At the PBEsol level, RbBiS<sub>2</sub> (R-3m, No. 166) shows an a-axis length of 4.120 angstrom, a lattice constant c of 22.88 angstrom, a calculated density of 5.311 g/cc and an average nearest-neighbor distance of 2.951 angstrom.

At the LDA level, Al<sub>7</sub>As<sub>4</sub>Sb<sub>3</sub> (R3m, No. 160) (remark: doubtful: it includes the strain energy of another functional's geometry) shows a heat of formation of -0.3 eV per atom.

At the SevenNet-l3i5 (machine-learned potential) level, Ta<sub>8</sub>SiC<sub>3</sub> (P-3m1, No. 164) shows a bulk modulus K of 206 GPa.

At the LDA level, dilithium cyanamide (Li<sub>2</sub>CN<sub>2</sub>) (I4/mmm, No. 139) shows a m<sub>e</sub>* of 0.70 m_e.